Calculated properties

m-lithium manganese(III) oxide (start: r²SCAN) was studied in DFT (r2SCAN), where its r2SCAN mean-field band gap underlying one-shot GW equals 1.83 eV.